DFT results

Os-Ta-In compound Os₂TaIn (Fm3̄m, cubic), (100) surface plane by r2SCAN => work function 4.77 eV